First-principles data

We ran DD-r2SCAN on the Mg_Si-V_N associate in β-silicon nitride (on the N site with 3 Si neighbours at a mean 1.73 Å, net spin 1 μB at charge 0 and 0 μB at charge -1) (remark: one charge is never the lowest (negative U); from an extrapolated curve; such barriers missed their lab check, and real ones can be far lower) and found that its classical electron trapping barrier from configuration-coordinate potential energy curves, defect charge 0 before capture is 2.00 eV, its ΔEb for e⁻ capture (Marcus), initial charge state 0 is 2.19 eV, its height of the crossing point above the initial-state minimum in the configuration coordinate diagram, hole capture at q = -1 is 0.01 eV and its activation barrier for capture of a hole at charge -1, Marcus model is 0.00 eV.
When F on O's site next to interstitial H in monoclinic HfO2 in P21/c (on the O site with 3 Hf neighbours at a mean 2.08 Å, net spin 0 μB at charge +2 and 1 μB at charge +1) is calculated with DFT-r2SCAN (remark: one charge is never the lowest (negative U); the pair isn't bound at some charges; from an extrapolated curve; such barriers missed their lab check, and real ones can be far lower), the classical electron trapping barrier from configuration-coordinate potential energy curves, defect charge +2 before capture is 0.08 eV and the ΔEb for e⁻ capture (Marcus), initial charge state +2 is 0.10 eV.